Q: What does DFT-HSE06 give for AuAgTi (I4mm, #107)?
A: The minimum optical phonon frequency ω_min at the Γ point (imaginary modes negative) is 124.6 cm^-1.

Task: estimate the DFT-PBEsol result for ZnSnO₂ (I4₁/amd, #141).
Answer: minimum optical phonon frequency ω_min at the Γ point (imaginary modes negative) -286.1 cm^-1